First-principles data

[r²SCAN] Na5CuAs2 (C2/m, No. 12): V/N = 22.3 A^3/atom
[r²SCAN] TiCo (Pnma), (010) surface, 6.1 Å film: surface energy σ = 2.54 J m⁻²